First-principles data

formula; case; functional; remark; number of singly occupied orbitals in the +4 charge state; number of singly occupied orbitals in the +3 charge state; number of singly occupied orbitals in the +2 charge state; number of singly occupied orbitals in the -2 charge state
t-ZrO2; Be_Zr center; r²SCAN; the spin is unsure; 2; 1; 0.0; 0.0